crystal & symmetry & system & theory & remark & specific surface energy [J m⁻²] \\
\hline
trigonal SrIrGaO6 & P312 & (11-20) facet, film thickness 7.7 Å & LDA & doubtful: it includes the strain energy of another functional's geometry & 1.03 \\
monoclinic BaPt2GeBi & P21/m & (100) facet, film thickness 14.3 Å & PBEsol & - & 0.71 \\
tetragonal ScHfZnIn & P4mm & (110) facet, film thickness 6.7 Å & r²SCAN & - & 1.38 \\
orthorhombic cadmium metastannate & Pnma & (100) facet, film thickness 8.4 Å & r²SCAN & - & 1.38 \\
MgTaRh2 & I4/mmm & (100) surface, 8.4 Å film & vdW-DF3-opt2 & doubtful: it includes the strain energy of another functional's geometry & 2.13 \\
tetragonal Zr2PdH2 & I4/mmm & (100) facet, film thickness 4.7 Å & r²SCAN+D3(BJ)-ATM & - & 1.98 \\
monoclinic FeCr2Se4 & C2/m & (010) facet, film thickness 3.6 Å & HSE06 & doubtful: it includes the strain energy of another functional's geometry & 0.54 \\
tetragonal AgBGeO4 & I-4 & (100) facet, film thickness 4.9 Å & optB86b-vdW & doubtful: it includes the strain energy of another functional's geometry & 0.61 \\
hexagonal MoPt5 & P-62m & (10-10) facet, film thickness 12.4 Å & r²SCAN & - & 2.07 \\
tetragonal Mg5Sc4 & I4/mmm & (100) facet, film thickness 9.4 Å & MACE-MPA-0 (machine-learned potential) & - & 0.98 \\
tetragonal AgCd2GaS4 & I-42m & (100) facet, film thickness 5.7 Å & r²SCAN & - & 0.69 \\
TaRh & Pmma & (100) surface, 13.6 Å film & r²SCAN+rVV10 & doubtful: it includes the strain energy of another functional's geometry & 2.64 \\